Simulation summary

Q: What does r2SCAN+rVV10 give for N-substituted o-Hf$_{0.5}$Zr$_{0.5}$O$_{2}$ (Pca2₁, polar) with N on 3.12% of anion sites and compensating vacancies on 1.56% of O sites ((001) film, -2% epitaxial strain, one Hf$_{16}$Zr$_{16}$O$_{61}$N$_{2}$ SQS supercell)?
A: The average Bader charge of Hf is 2.71 e, the average Bader charge of Zr is 2.67 e, the average Bader charge of O is -1.35 e and the average Bader charge of N is -1.71 e.

Task: estimate the r2SCAN+rVV10 result for polar orthorhombic (Pca21) Hf0.5Zr0.5O2 with Sc on 12.5% of the cation sites and compensating vacancies on 3.12% of the O sites ((001) film at 0% biaxial strain, one quasi-random Hf14Zr14Sc4O62 cell).
Answer: average Bader charge of Hf 2.73 e

Task: estimate the r2SCAN+rVV10 result for antipolar orthorhombic (Pbca) HfO2 with N on 1.56% of the anion sites and F on 1.56% of the anion sites (stress-free, Hf32O62NF cell).
Answer: average Bader charge of Hf 2.73 e, average Bader charge of O -1.37 e, average Bader charge of N -1.72 e and average Bader charge of F -0.82 e

Task: estimate the r2SCAN+rVV10 result for antipolar orthorhombic Pbca Hf$_{0.5}$Zr$_{0.5}$O$_{2}$ (on a (011) polar-phase template at -2% epitaxial strain, in its own energetically favored orientation, one Hf$_{16}$Zr$_{16}$O$_{64}$ quasirandom configuration).
Answer: average Bader charge of Hf 2.73 e, average Bader charge of Zr 2.69 e and average Bader charge of O -1.35 e